Simulation summary

formula, space group, method, remark, adsorption energy of H less that of Cl by r2SCAN [eV]
Ta4C3, R3m, DFT-r2SCAN, +1.31 eV on another face, 1.61